{"formula": "CrMn12Ni3Si26", "sg": "#1", "xc": "r2SCAN", "remark": "the magnetic order is undecided", "net moment [μB per atom]": 0.00}
{"formula": "Zn6Ge3Se5S7", "sg": "P1", "xc": "r2SCAN", "net moment [μB per atom]": 0.00}
{"formula": "Hg3Tl4", "sg": "#220", "xc": "r²SCAN+rVV10", "net moment [μB per atom]": 0.00}
{"formula": "NaScCr2O8", "sg": "#12", "xc": "r2SCAN", "net moment [μB per atom]": 0.00}
{"formula": "Nb2Se", "sg": "#129", "xc": "r²SCAN+D4", "net moment [μB per atom]": 0.00}
{"formula": "Ca6BiAsN2", "sg": "#225", "xc": "r2SCAN", "net moment [μB per atom]": 0.00}
{"formula": "KTaO2(OH)2", "sg": "#40", "xc": "r2SCAN", "net moment [μB per atom]": 0.00}
{"formula": "KSbH2", "sg": "#5", "xc": "r²SCAN+rVV10", "net moment [μB per atom]": 0.00}